{"formula": "FrAm(PO4)2", "sg": "C2/m, monoclinic", "xc": "r2SCAN shifted to the HSE06 gap", "refractive index at long wavelengths": 2.12, "electronic permittivity": 4.48, "refractive index at 589 nm": 2.51, "birefringence at long wavelengths": 0.215, "birefringence at 589 nm": 0.581, "onset of direct absorption at 1 per μm [eV]": 1.55}
{"formula": "BaMnO3", "sg": "P63cm", "xc": "r2SCAN+U shifted to the HSE06 gap", "refractive index at long wavelengths": 2.16, "electronic permittivity": 4.66, "refractive index at 589 nm": 2.24, "birefringence at long wavelengths": 0.235, "birefringence at 589 nm": 0.279, "Abbe number": 20}
{"formula": "Sr2ZnS3", "sg": "Pnma, orthorhombic", "xc": "r2SCAN shifted to the HSE06 gap", "refractive index at long wavelengths": 2.20, "electronic permittivity": 4.85, "refractive index at 589 nm": 2.29, "birefringence at long wavelengths": 0.018, "birefringence at 589 nm": 0.022, "Abbe number": 19}
{"formula": "NaCuPtO4", "sg": "Imma, orthorhombic", "xc": "r2SCAN shifted to the HSE06 gap", "refractive index at long wavelengths": 2.45, "electronic permittivity": 5.98, "refractive index at 589 nm": 2.82, "birefringence at long wavelengths": 0.034, "birefringence at 589 nm": 0.227, "onset of direct absorption at 1 per μm [eV]": 2.08}
{"formula": "K3Bi2PuSe6", "sg": "C2/m", "xc": "r2SCAN+rVV10 shifted to the HSE06 gap", "refractive index at long wavelengths": 2.49, "electronic permittivity": 6.22, "refractive index at 589 nm": 2.65, "birefringence at long wavelengths": 0.204, "birefringence at 589 nm": 0.262, "onset of direct absorption at 1 per μm [eV]": 3.38}
{"formula": "YMgNpO6", "sg": "P-31c, trigonal", "xc": "r2SCAN shifted to the HSE06 gap", "refractive index at long wavelengths": 2.10, "electronic permittivity": 4.42, "refractive index at 589 nm": 2.18, "birefringence at long wavelengths": 0.079, "birefringence at 589 nm": 0.087, "Abbe number": 17}
{"formula": "Mg3Mn4O7", "sg": "Immm", "xc": "r2SCAN+U shifted to the HSE06 gap", "refractive index at long wavelengths": 1.94, "electronic permittivity": 3.74, "refractive index at 589 nm": 1.98, "birefringence at long wavelengths": 0.008, "birefringence at 589 nm": 0.009, "Abbe number": 33}
{"formula": "Li2Ca2BiSb", "sg": "P-6m2, hexagonal", "xc": "r2SCAN+rVV10 shifted to the HSE06 gap", "refractive index at long wavelengths": 3.10, "electronic permittivity": 9.63, "refractive index at 589 nm": 3.83, "birefringence at long wavelengths": 0.238, "birefringence at 589 nm": 0.252, "onset of direct absorption at 1 per μm [eV]": 1.59}